[PET-OMat-S+D3(BJ) (machine-learned potential)] K₂TlVSe₄ (potassium thallium vanadium selenide) in I4̄2m, #121, +1% uniaxial strain along [001]: energy relative to the unstrained structure = 0.438 meV per atom, σ (uniaxial, tension positive) = 0.487 GPa
[PBEsol+D3(BJ)] Rb2SCl6 in Fm-3m, +1% uniaxial strain along [111], other dimensions held: ε(0) = 8.1